PBEsol run on CrPd8 (I4/mmm, tetragonal), AFM, alternating (101) planes finished: mean atomic volume = 14.3 Å^3/atom